Simulation summary

Ni2Al3 (space group P-3m1), dissolved Nb, rich limits set by the pure elements or spontaneous vacancies, ignoring other compounds / r²SCAN (remark: this method missed its lab check; may not be converged with the cell's size; this route is in doubt) / equilibrium E$_a$ for Ni-vacancy-assisted diffusion from the ground-state site, Ni-rich: 6.35 eV / activation energy for Ni-vacancy-mediated diffusion at equilibrium under Al-rich conditions, referenced to the most stable site: 2.09 eV